Compound  Symmetry  Case  Theory  Remark  Result
Pt5Ni2  I4/mmm  +1% strain applied along the [110] axis  hybrid DFT (HSE06)  doubtful: the cells may be in different spin or electronic states, so their differences needn't come from the stated change  density of electronic states g(E) within roughly 0.2 eV on either side of the Fermi level 0.545 states/eV per atom; degree of spin polarisation around EF -46.10 %; maximum spin magnetic moment on a single atom 1.089 μB; strain energy -3.077 meV per atom; uniaxial normal stress (compression negative) -0.536 GPa
Ti3Al4  I4/mmm  -  DFT (r2SCAN)  -  density of electronic states g(E) within roughly 0.2 eV on either side of the Fermi level 0.699 states/eV per atom
ZrHf4Co  P4/mmm  -  DFT (r2SCAN)  -  density of electronic states g(E) within roughly 0.2 eV on either side of the Fermi level 1.036 states/eV per atom
SnTe2  P-3m1  -  PBEsol+D3(BJ)  -  density of electronic states g(E) within roughly 0.2 eV on either side of the Fermi level 0.561 states/eV per atom; Fermi velocity averaged over the Fermi surface 8.364 10⁵ m/s
DyPtPb  F-43m  on the lattice of DyAuPb  hybrid DFT (HSE06)  -  density of electronic states g(E) within roughly 0.2 eV on either side of the Fermi level 1.979 states/eV per atom; degree of spin polarisation around EF -72.48 %; maximum spin magnetic moment on a single atom 5.119 μB
PdPt4Ni3  I4/mmm  under biaxial strain of +0.5% in the (110) plane  DFT (r2SCAN)  -  density of electronic states g(E) within roughly 0.2 eV on either side of the Fermi level 0.868 states/eV per atom; degree of spin polarisation around EF -55.25 %; maximum spin magnetic moment on a single atom 1.036 μB
CsKUBr6  F-43m  +1.5% biaxial strain in the (111) plane  DFT (PBEsol)  doubtful  density of electronic states g(E) within roughly 0.2 eV on either side of the Fermi level 1.111 states/eV per atom; degree of spin polarisation around EF 100 %
LuIrAl  P-62m  under biaxial strain of -3.6% in the (0001) plane  DFT (LDA)  -  density of electronic states g(E) within roughly 0.2 eV on either side of the Fermi level 0.773 states/eV per atom
Sc3InO  Pm-3m  -  DFT (r2SCAN)  -  density of electronic states g(E) within roughly 0.2 eV on either side of the Fermi level 0.661 states/eV per atom
NiAu2CuIn2  P3m1  -  vdW-DF2  -  density of electronic states g(E) within roughly 0.2 eV on either side of the Fermi level 0.302 states/eV per atom
SrPbBi2  P4/mmm  -  r²SCAN+SOC  -  density of electronic states g(E) within roughly 0.2 eV on either side of the Fermi level 0.486 states/eV per atom; Fermi velocity averaged over the Fermi surface 6.355 10⁵ m/s
Nb5CN4  R-3m  at 20 GPa  vdW-DF3-opt2  -  density of electronic states g(E) within roughly 0.2 eV on either side of the Fermi level 0.416 states/eV per atom